Calculated properties

crystal, symmetry, system, theory, remark, result
NiSi₂, Fm3̄m, -, r2SCAN meta-GGA, -, DOS at the Fermi level 0.270 states/eV per atom; mean carrier speed at the Fermi energy 6.674 10⁵ m/s
O₅RuW, Amm2, "+1.5% biaxial strain in the (100) plane, other dimensions held", WC, -, DOS at the Fermi level 0.230 states/eV per atom
BaSc2NbO6, R32, -, DFT (PBEsol), -, DOS at the Fermi level 0.633 states/eV per atom
MoPZr, P6̄2m, -, DFT (PBE), -, DOS at the Fermi level 0.433 states/eV per atom
CdAuSb, P4/nmm, -, DFT-LDA, -, DOS at the Fermi level 0.289 states/eV per atom
Al₂COV₄, P3̄m1, -, DFT (PBE), -, DOS at the Fermi level 0.603 states/eV per atom
HfN, P63/mmc, -, WC, -, DOS at the Fermi level 0.274 states/eV per atom
AgAl, Pmmn, "+2.4% biaxial strain in the (010) plane, other dimensions held", RPBE, -, DOS at the Fermi level 0.275 states/eV per atom; strain energy per atom 9.690 meV/atom; avg. in-plane stress (+ = tension) 3.608 GPa
Pb2ZrTaO6, Fm-3m, -, DFT (PBEsol), -, DOS at the Fermi level 0.429 states/eV per atom
hexagonal close-packed Al, -, -, DFT-LDA, -, DOS at the Fermi level 0.415 states/eV per atom; energy relative to the face-centred cubic (fcc) structure 34.98 meV/atom
GeN₂Zn, P6̄m2, -, DFT-LDA, doubtful, DOS at the Fermi level 0.357 states/eV per atom
AgAl₂Cu, P2/m, -2.4% biaxial strain in the (001) plane, rev-vdW-DF2, -, DOS at the Fermi level 0.315 states/eV per atom; mean carrier speed at the Fermi energy 9.256 10⁵ m/s; strain energy per atom 6.292 meV/atom; avg. in-plane stress (+ = tension) -2.223 GPa